Calculated properties

yttrium-doped wurtzite GaN (33.3% of cation sites), (0001) film, +2% epitaxial strain, one Ga$_{32}$Y$_{16}$N$_{48}$ SQS supercell
functional: DFT-LDA
remark: not checked against measurements
longitudinal sound velocity v$_{33}$^D: 6.43 km/s

wurtzite ZnO alloyed with Li and Al at 16.7% and 16.7% of the cation sites, respectively, unstressed, disorder represented by a single Zn$_{32}$Li$_8$Al$_8$O$_{48}$ quasirandom cell
functional: r2SCAN meta-GGA
remark: not checked against measurements
longitudinal sound velocity v$_{33}$^D: 6.40 km/s

indium-doped wurtzite Ga$_{0.75}$Sc$_{0.25}$N (16.7% of cation sites), unstressed, disorder represented by a single Ga$_{28}$Sc$_{12}$In$_8$N$_{48}$ quasirandom cell
functional: HSE06 hybrid DFT
remark: not checked against measurements
longitudinal sound velocity v$_{33}$^D: 7.00 km/s

indium-doped wurtzite GaN (8.33% of cation sites), (0001) film, 0% epitaxial strain, one Ga$_{44}$In$_4$N$_{48}$ SQS supercell
functional: r2SCAN+rVV10
remark: not checked against measurements
longitudinal sound velocity v$_{33}$^D: 7.89 km/s

lutetium-doped wurtzite Al$_{0.75}$Sc$_{0.25}$N (12.5% of cation sites), unstressed, disorder represented by a single Al$_{30}$Sc$_{12}$Lu$_6$N$_{48}$ quasirandom cell
functional: r2SCAN+rVV10
longitudinal sound velocity v$_{33}$^D: 7.58 km/s

scandium-doped wurtzite GaN (41.7% of cation sites), (0001) film, 0% epitaxial strain, one Ga$_{28}$Sc$_{20}$N$_{48}$ SQS supercell
functional: r2SCAN+rVV10
remark: not checked against measurements
longitudinal sound velocity v$_{33}$^D: 6.90 km/s

wurtzite AlN with Mg on 16.7% of the cation sites and Si on 16.7% of the cation sites, stress-free, one quasi-random Al32Mg8Si8N48 cell
functional: DFT-LDA
longitudinal sound velocity v$_{33}$^D: 10.55 km/s

wurtzite AlN alloyed with Ca and Ti at 12.5% and 12.5% of the cation sites, respectively, unstressed, disorder represented by a single Al$_{36}$Ca$_6$Ti$_6$N$_{48}$ quasirandom cell
functional: HSE06 hybrid DFT
longitudinal sound velocity v$_{33}$^D: 9.40 km/s